Simulation summary

saddle point for the gas-phase Rh(CH₂CHCH₂)(CO)₂ + AlCl₃ → RhCl(CO)₂ + Al(CH₂CHCH₂)Cl₂ ligand-exchange reaction, singlet path, step 1 of 2
functional: ωB97X-D3(BJ)
r(Rh–C) of the scissile bond: 2.15 angstrom
Mayer bond order for the rhodium–carbon bond that undergoes cleavage in the reaction: 1.31
r(Al–Cl) of the scissile bond: 2.19 angstrom
Mayer bond order for the aluminum–chlorine bond that undergoes cleavage in the reaction: 0.81
d(Rh–Cl) for the bond formed by the reaction: 2.59 angstrom
Rh-Cl Mayer bond order (bond formed by the reaction): 0.40

product complex of the gas-phase ligand exchange RhCp(CO)2 + AlH3 → RhH(CO)2 + AlH2Cp, singlet
functional: ωB97X-D3(BJ)
r(Rh–C) of the scissile bond: 3.74 angstrom
Mayer bond order for the rhodium–carbon bond that undergoes cleavage in the reaction: 0.00
r(Al–H) of the scissile bond: 1.84 angstrom
Mayer bond order for the aluminum–hydrogen bond that undergoes cleavage in the reaction: 0.39
d(Rh–H) for the bond formed by the reaction: 1.67 angstrom
Rh-H Mayer bond order (bond formed by the reaction): 0.50